First-principles data

| formula | symmetry | functional | calculated band gap E$_{g}$ [eV] |
|---|---|---|---|
| In3Te2 | R-3m | HISS | 0.0 |